Calculated properties

formula; symmetry; system; theory; remark; result; measured
K2Te; Fm-3m; +2.25% shear strain between [001] and [110]; r2SCAN+D3(BJ); doubtful; hole mass (harmonic mean over directions) 6.221 m_e; -
rock-salt AgCl; Fm3̄m; (001) plane strained biaxially by +0.5%; GFN1-xTB (tight binding); -; "hole mass (harmonic mean over directions) 0.962 m_e; energy relative to the unstrained cell 0.370 meV/atom; mean in-plane stress, positive in tension 0.567 GPa"; -
ordered MoSe₁.₂₅S₀.₇₅; Cm; uniaxially strained by -1% along [010]; r2SCAN+D3(BJ); -; "hole mass (harmonic mean over directions) 0.875 m_e; energy relative to the unstrained cell 1.226 meV/atom; uniaxial stress, positive in tension -1.928 GPa"; -
CdMnCl4; -; sheet, +2% uniaxial strain in its plane, at right angles to a shortest lattice vector; PBE; doubtful; hole mass (harmonic mean over directions) 1.423 m_e; -
rhombohedral BiAlO₃; -; -; PBEsol; -; hole mass (harmonic mean over directions) 1.886 m_e; -
InAlO3; R-3c; -; r2SCAN; -; hole mass (harmonic mean over directions) 5.658 m_e; -
HfSiC₂; P6₃mc; -; PBEsol; -; hole mass (harmonic mean over directions) 1.118 m_e; -
ScLaO₃; P3m1; -; PBEsol; -; "hole mass (harmonic mean over directions) 1.968 m_e; elastic constant C11 204.6 GPa; elastic constant C12 155.2 GPa; elastic constant C13 83.10 GPa; elastic constant C33 144.2 GPa"; -
InBN₂; R3m; -; r2SCAN; -; hole mass (harmonic mean over directions) 0.382 m_e; -
AlGaY₃N₅; Cm; -; PBEsol; -; hole mass (harmonic mean over directions) 0.501 m_e; -
RbLiF2; C2/c; +2.4% uniaxial strain along [100], other dimensions held; PBE+D3(BJ); doubtful; hole mass (harmonic mean over directions) 5.958 m_e; -
ZnMg₅O₆; Cmmm; -; PBEsol+D3(BJ); -; hole mass (harmonic mean over directions) 0.819 m_e; -
8H-SiC; -; -; PBE; -; hole mass (harmonic mean over directions) 0.628 m_e; SiC (4H, P63mc): hole mass 1 m_e (density-of-states)
In₂GeSiO₇; Cm; uniaxially strained by +1.5% along [100]; PBEsol; doubtful; hole mass (harmonic mean over directions) 1.541 m_e; -
Sr2BiTaO6; Pmm2; -; vdW-DF2; doubtful; hole mass (harmonic mean over directions) 1.122 m_e; -
ordered Ba₀.₅Sr₀.₅Zr₀.₅Ti₀.₅O₃; Pmmm; -; PBE; -; hole mass (harmonic mean over directions) 1.346 m_e; -
Mg₄As₂S; P6̄m2; -; r2SCAN; -; hole mass (harmonic mean over directions) 0.540 m_e; -
MgZn2N2; P-3m1; -; r2SCAN; -; hole mass (harmonic mean over directions) 0.276 m_e; -
ordered Ga₀.₄Al₀.₆Sb; Imm2; -; rSCAN; -; hole mass (harmonic mean over directions) 0.143 m_e; -
ordered GeS₀.₂₅Se₀.₇₅; Pm; external pressure of 4 GPa; LDA; doubtful: the gap is so narrow that the bands may be inverted; hole mass (harmonic mean over directions) 0.378 m_e; -
ordered MoS₁.₅Te₀.₅; -; nanosheet, under an in-plane biaxial strain of -3%; GLLB-SC; -; hole mass (harmonic mean over directions) 5.386 m_e; -
ordered Al₀.₅Ga₀.₅Sb; P3m1; -; r2SCAN+D3(BJ)-ATM; -; hole mass (harmonic mean over directions) 0.143 m_e; -
ordered In₀.₇₅Al₀.₁₂₅Ga₀.₁₂₅S; Amm2; -; PBE; -; hole mass (harmonic mean over directions) 0.651 m_e; -
NaMgF3; Pnma; +4.5% uniaxial strain along [100], other dimensions held; PBE+D3; doubtful; hole mass (harmonic mean over directions) 6.761 m_e; -
AlB₃N₃P; P3m1; -; PBE+D3(BJ); -; hole mass (harmonic mean over directions) 0.275 m_e; -
ordered PbTi₀.₅Zr₀.₅O₃; P4/mmm; -; PBE; -; hole mass (harmonic mean over directions) 0.463 m_e; -
SnMgGe₂O₇; C2; -; r2SCAN; doubtful; hole mass (harmonic mean over directions) 1.593 m_e; -
InYN2; R3m; -; WC; -; hole mass (harmonic mean over directions) 1.587 m_e; -
tetragonal perovskite TiBaO₃; -; -; PBEsol; doubtful; hole mass (harmonic mean over directions) 1.174 m_e; -
Pb₆S₅Se; P3̄m1; (0001) plane strained biaxially by +3%; PBE; doubtful: the gap is so narrow that the bands may be inverted; hole mass (harmonic mean over directions) 0.158 m_e; -
SnGe3Se3Te; Pm; -; rev-vdW-DF2; -; hole mass (harmonic mean over directions) 0.351 m_e; -
TiAlPbLaO₆; P4₂/mmc; -; PBEsol; -; "hole mass (harmonic mean over directions) 0.862 m_e; energy relative to the F-43m order 11.41 meV/atom"; -